Computed values

GGA-PBE predicts that NiIr (space group Pmmm) (superlattice with a 3 + 3 repeat) has a ρ_calc of 16.16 g/cc, a mean NN distance of 2.497 Å, a lattice parameter a of 2.674 Å, a b lattice parameter of 3.726 Å, a cell parameter along the c axis of 7.765 Å and an average distance from Ir to its 12 nearest neighbors of 2.663 Å. GGA-PBEsol predicts that CaLaBi (space group I4/mmm) (superlattice with a 1 + 1 repeat) has a ρ_calc of 6.627 g/cc, a mean NN distance of 3.302 Å, a lattice parameter a of 4.720 Å, a cell parameter along the c axis of 17.45 Å, an average distance from La to its 5 nearest neighbors of 3.399 Å and an average distance from Ca to its 5 nearest neighbors of 3.322 Å.